Calculated properties

We ran DFT (PBEsol) on HfO2 (P42/nmc) (-3.6% biaxial strain in the (100) plane, other dimensions held) and found that its energy relative to the unstrained cell is 45.16 meV/atom and its mean in-plane stress, positive in tension is -19.95 GPa.